First-principles data

1. reaction RhCp(CO)2(g) + 12 H2O(g) → Rh(s) + 7 CO2(g) + 29/2 H2(g): RPBE//rev-vdW-DF2 (remark: this method missed its lab check, putting depositions too far uphill) electronic reaction energy 3.54 eV, reaction free energy with each gas at 1 bar (200 °C) -2.98 eV, reaction free energy with each gas at 1 bar (300 °C) -3.82 eV, reaction free energy with each gas at 1 bar (400 °C) -4.70 eV
2. reaction Ir(C2H4)2Cp(g) + 9 (CH3)2NNH2(g) → Ir(s) + 9 CH3NCH2(g) + 9 HCN(g) + 31/2 H2(g): RPBE//rev-vdW-DF2 (remark: this method missed its lab check, putting depositions too far uphill) electronic reaction energy 11.78 eV, reaction free energy with each gas at 1 bar (200 °C) -8.85 eV, reaction free energy with each gas at 1 bar (300 °C) -12.23 eV, reaction free energy with each gas at 1 bar (400 °C) -15.66 eV
3. the reaction Ru(PhEt)(chd)(g) + 5 CH3CH(CH3)OH(g) → Ru(s) + 5 CH3C(CH3)O(g) + 7 C2H4(g), PhEt: ethylbenzene, chd: 1,3-cyclohexadiene: RPBE//rev-vdW-DF2 (remark: this method missed its lab check, putting depositions too far uphill) electronic reaction energy 3.06 eV, reaction free energy with each gas at 1 bar (200 °C) -3.04 eV, reaction free energy with each gas at 1 bar (300 °C) -4.15 eV, reaction free energy with each gas at 1 bar (400 °C) -5.25 eV
4. reaction Mo(CH2CHCH2)Cp(CO)2(g) + 3 chd(g) → Mo(s) + 3 C6H6(g) + 8/3 CH3CHCH2(g) + 2 CO(g), chd: 1,3-cyclohexadiene: RPBE//rev-vdW-DF2 (remark: this method missed its lab check, putting depositions too far uphill) electronic reaction energy -0.97 eV, reaction free energy with each gas at 1 bar (200 °C) -3.95 eV, reaction free energy with each gas at 1 bar (300 °C) -4.53 eV, reaction free energy with each gas at 1 bar (400 °C) -5.10 eV
5. the reaction 4/3 Al(N(CH3)2)3(g) + 1/2 [RhCl(PF3)2]2(g) → RhAl(s) + 1/3 AlCl3(g) + 2 PF3(g) + 4 CH3NCH2(g) + 2 H2(g): optB88-vdW//rev-vdW-DF2 (remark: this method missed its lab check, putting depositions too far uphill) electronic reaction energy 3.91 eV, reaction free energy with each gas at 1 bar (200 °C) -1.69 eV, reaction free energy with each gas at 1 bar (300 °C) -2.68 eV, reaction free energy with each gas at 1 bar (400 °C) -3.66 eV
6. the reaction RuH2(PF3)4(g) + 3/2 [Al(CH3)2Cl]2(g) + 1/2 H2(g) → RuAl(s) + 2 Al(CH3)3(g) + 4 PF3(g) + 3 HCl(g): rev-vdW-DF2 (remark: this method missed its lab check, putting depositions too far uphill) electronic reaction energy 6.38 eV, reaction free energy with each gas at 1 bar (200 °C) 1.52 eV, reaction free energy with each gas at 1 bar (300 °C) 0.59 eV, reaction free energy with each gas at 1 bar (400 °C) -0.32 eV
7. reaction 1/2 IrSi(s) + Ir(C2H4)2Cp(g) → 1/2 Ir3Si(s) + 23/4 C(s) + 13/4 CH4(g): RPBE//rev-vdW-DF2 (remark: this method missed its lab check, putting depositions too far uphill) electronic reaction energy -4.39 eV, reaction free energy with each gas at 1 bar (200 °C) -5.69 eV, reaction free energy with each gas at 1 bar (300 °C) -5.94 eV, reaction free energy with each gas at 1 bar (400 °C) -6.17 eV
8. reaction Sc(N(CH3)2)3(g) + 3 Al(C2H5)3(g) → Al3Sc(s) + 3 CH3NCH2(g) + 9 C2H4(g) + 6 H2(g): optB88-vdW//rev-vdW-DF2 (remark: this method missed its lab check, putting depositions too far uphill) electronic reaction energy 10.91 eV, reaction free energy with each gas at 1 bar (200 °C) 0.55 eV, reaction free energy with each gas at 1 bar (300 °C) -1.25 eV, reaction free energy with each gas at 1 bar (400 °C) -3.04 eV
9. the reaction WF6(g) + 3/2 SiH2I2(g) → W(s) + 3/2 SiF4(g) + 3 HI(g): rev-vdW-DF2 (remark: this method missed its lab check, putting depositions too far uphill) electronic reaction energy -2.97 eV, reaction free energy with each gas at 1 bar (200 °C) -4.19 eV, reaction free energy with each gas at 1 bar (300 °C) -4.42 eV, reaction free energy with each gas at 1 bar (400 °C) -4.65 eV
10. reaction Al(CH3CH(CH2)CH3)3(g) + Ti(C6H6)2(g) → TiAl(s) + 21/8 CH3C(CH2)CH3(g) + 9/2 CH3CCH(g): r2SCAN+rVV10//rev-vdW-DF2 (remark: this method missed its lab check, putting depositions too far uphill) electronic reaction energy 9.61 eV, reaction free energy with each gas at 1 bar (200 °C) 4.66 eV, reaction free energy with each gas at 1 bar (300 °C) 3.72 eV, reaction free energy with each gas at 1 bar (400 °C) 2.79 eV
11. the reaction RhH(PF3)4(g) → 1/3 Rh2P(s) + 1/3 Rh(s) + 11/3 PF3(g) + HF(g): optB88-vdW//rev-vdW-DF2 (remark: this method missed its lab check, putting depositions too far uphill) electronic reaction energy 1.60 eV, reaction free energy with each gas at 1 bar (200 °C) -1.26 eV, reaction free energy with each gas at 1 bar (300 °C) -1.81 eV, reaction free energy with each gas at 1 bar (400 °C) -2.35 eV
12. the reaction 12/7 Ni2Si(s) + NiCp2(g) → 1/7 Ni31Si12(s) + 15/2 C(s) + 5/2 CH4(g): rev-vdW-DF2 (remark: this method missed its lab check, putting depositions too far uphill) electronic reaction energy -5.71 eV, reaction free energy with each gas at 1 bar (200 °C) -6.38 eV, reaction free energy with each gas at 1 bar (300 °C) -6.51 eV, reaction free energy with each gas at 1 bar (400 °C) -6.63 eV
13. reaction Ni(tmeda)Cl2(g) + 2 SiH3N(CH3)2(g) → NiSi(s) + tmeda(g) + 2 CH3NCH2(g) + SiCl2(g) + 4 H2(g), tmeda: tetramethylethylenediamine: r2SCAN+rVV10//rev-vdW-DF2 (remark: this method missed its lab check, putting depositions too far uphill) electronic reaction energy 3.62 eV, reaction free energy with each gas at 1 bar (200 °C) -0.26 eV, reaction free energy with each gas at 1 bar (300 °C) -0.94 eV, reaction free energy with each gas at 1 bar (400 °C) -1.63 eV
14. reaction TaBr5(g) + 9/2 SiH3N(CH3)2(g) → TaSi2(s) + 9/2 CH3NCH2(g) + 5/2 SiBr2(g) + 9 H2(g): r2SCAN+rVV10//rev-vdW-DF2 (remark: this method missed its lab check, putting depositions too far uphill) electronic reaction energy 9.84 eV, reaction free energy with each gas at 1 bar (200 °C) 2.22 eV, reaction free energy with each gas at 1 bar (300 °C) 0.88 eV, reaction free energy with each gas at 1 bar (400 °C) -0.48 eV
15. net deposition reaction TiF4 (g) + 4⁄3 Si3H8 (g) -> TiSi2 (s) + 2 SiF2 (g) + 16⁄3 H2 (g): rev-vdW-DF2 (remark: this method missed its lab check, putting depositions too far uphill) electronic reaction energy 1.22 eV, reaction free energy with each gas at 1 bar (200 °C) -1.69 eV, reaction free energy with each gas at 1 bar (300 °C) -2.23 eV, reaction free energy with each gas at 1 bar (400 °C) -2.78 eV
16. the reaction Mo(CO)6(g) + 2 SiH3N(CH3)2(g) → MoSi2(s) + 2 HN(CH3)2(g) + 6 CO(g) + 2 H2(g): r2SCAN+rVV10//rev-vdW-DF2 (remark: this method missed its lab check, putting depositions too far uphill) electronic reaction energy 3.94 eV, reaction free energy with each gas at 1 bar (200 °C) -0.72 eV, reaction free energy with each gas at 1 bar (300 °C) -1.63 eV, reaction free energy with each gas at 1 bar (400 °C) -2.54 eV